According to rev-vdW-DF2, rhombohedral C4 Hf1 Nb2 V1 (space group R3m) ((0001) in-plane biaxial strain of -0.5%) has an atomic volume of 10.9 Å3/atom. According to DFT (PBE), tetragonal La1 Li1 O6 Ti2 (space group P4/mmm) (remark: doubtful) has a hole effective mass (harmonic mean over directions) of 1.253 m0. According to mBJ, monoclinic Al2 Ga1 In3 N6 (space group Cm) ((100) in-plane biaxial strain of +2%) has a computed energy band gap of 1.73 eV. According to PBE+D3(BJ), rhombohedral Cd2 Hg1 Mg2 S5 (space group R3m) (remark: doubtful: it includes the strain energy of another functional's geometry) has a formation energy per atom of -0.91 eV per atom.